{"compound": "K2NaNpBr6", "space_group": "P21/c", "method": "r2SCAN+U", "E_f [eV/atom]": -1.96}
{"compound": "Y6SiSe2S3", "space_group": "C2/m", "method": "r²SCAN", "E_f [eV/atom]": -2.01}
{"compound": "Na3Th2PuN6", "space_group": "C2/m, No. 12", "method": "r²SCAN", "average QTAIM atomic volume of Na [Å³]": 9.3, "average QTAIM atomic volume of Th [Å³]": 19.9, "average QTAIM atomic volume of Pu [Å³]": 14.5, "average QTAIM atomic volume of N [Å³]": 18.1}
{"compound": "MgHfIrGa", "space_group": "F-43m", "method": "r²SCAN", "CIE L*": 73, "CIELAB a* (+ red, − green)": 1, "CIELAB yellow-blue coordinate b*": 3, "C*ab": 3}